First-principles data

Within DD-PBE0 on HSE06 geometries, Ta_Si in diamond cubic silicon [Fd-3m] (charge -1, spin 1, about Td symmetry, nucleus: Si with 4 Si at 2.36 Å, 8.05 Å from the atom with the most spin, mean of 24 alike) is found to have a net spin on the atom (in its Voronoi cell) of 0.002 electrons.